Computed values

compound  symmetry  theory  E_form [eV/atom]  measured
CsBeB3O6  Pna21  r²SCAN  -2.63  -
Co2Fe3  I4/mmm  r²SCAN  -0.19  -
Mg2ScTaO6  R3  r2SCAN+U  -3.34  -
AsFe3  Cmcm  r²SCAN  -0.04  -
Li3Sn3Ge2  P63/mcm  r²SCAN  -0.04  -
RaAl12O19  P63mc  r²SCAN  -3.28  -
AgPa3O2N4  R-3m  r²SCAN  -2.21  -
NaSb3Te2  P-3m1  r²SCAN  -0.28  -
Ge4PSbTe4  R3m  r²SCAN  0.01  -
Ca4GeS8SnSr2  Cm  r2SCAN+rVV10  -1.95  -
GaNaSb2  P-42_1m  r2SCAN+rVV10  -0.27  -
AsTe2  P2_1/c  r2SCAN+D4  0.02  -
C12Ta5Ti10  R3  r²SCAN  -0.91  -
SmVO4  P21/c  r2SCAN+U  -3.16  -
Rb12Se19Th6  P-1  r2SCAN+rVV10  -1.75  -
infinite-layer CaCuO2  -  r2SCAN+U+rVV10  -2.06  -
Hg2NbO6Sb  C2  HSE06  -1.50  -
In3Sb2Sn3  P-4m2  r²SCAN  -0.10  -
Hg2O4W  C2/c  HSE06  -1.35  Hg2O4W (phase not stated): formation enthalpy = -958 kJ/mol (298 K)
AlAsIrO3Sr2  P4/nmm  r²SCAN  -2.42  -
In6IrO12  R-3  r²SCAN  -1.59  -
LuNbO4  I4_1/amd  HSE06  -3.14  -
ZnWN2  P3m1  HSE06  -0.32  -
MgN6Ta2Ti2  C2  r²SCAN  -1.44  -
BBr3Mo4S8  P-6  r2SCAN+D3  -0.86  -
Bi4O4Sb5Ta16Y4  Cmmm  r2SCAN+rVV10  -0.84  -
AuPd2Ra2  Cmce  r²SCAN  -0.56  -
BNTe3  P321  r2SCAN+rVV10  -0.50  -
CaSc4Te8Y3  R-3m  r²SCAN  -1.43  -
MgO4W  C2/m  r2SCANh  -2.61  MgO4W (P2/c): formation enthalpy = -1516 kJ/mol (298 K)
LaRh4Sn3Sb9  R3  r2SCAN+rVV10  -0.57  -
Ge2NdNi  Cmcm  r²SCAN  -0.79  -